Formula & Case & Method & Remark & Surface energy [J/m²] \\
\hline
(100) surface of non-polar orthorhombic (Pbcn) HfO2 & bare, lowest termination found & r²SCAN+rVV10 & not checked against measurements & 2.35 \\
m-Hf0.5Zr0.5O2(001) surface (P21/c phase) & with water at a chemical potential of -1.0 eV from a free molecule's energy at 0 K, lowest termination found & r²SCAN+rVV10 & this method missed its lab check & 1.16 \\
m-ZrO2(110) surface (P21/c phase) & with water at a chemical potential of -1.5 eV from a free molecule's energy at 0 K, lowest termination found & r²SCAN+rVV10 & this method missed its lab check & 1.53 \\